- amorphous In-Ga-Zn oxide (In:Ga:Zn = 2:3:1), O atom (bonded to 1 In, 1 Ga and 1 Zn; 3.60 Å from the defect) at an O vacancy holding one H (charge +1; as H on metal; the missing O was bonded to 1 In and 2 Ga; nearest metals Ga at 1.6 Å, In at 2.5 Å, Ga at 2.8 Å, Ga at 2.8 Å and In at 3.2 Å): LAK on r2SCAN geometries (remark: such values missed their lab check; a learned potential made the glass; includes a lasting rearrangement of the glass; the sign means little, as η is near 1) ¹⁷O quadrupolar coupling constant C_Q 4.37 MHz
- amorphous In-Zn-O with In:Zn = 2:1, O atom (bonded to 3 In and 1 Zn; 3.06 Å from the defect) at an O vacancy (charge +2; the missing O was bonded to 4 In and 1 Zn; nearest metals In at 2.3 Å, In at 2.3 Å, Zn at 2.4 Å, In at 2.4 Å and In at 2.5 Å): LAK on r2SCAN geometries (remark: such values missed their lab check; a learned potential made the glass) ¹⁷O quadrupolar coupling constant C_Q -3.15 MHz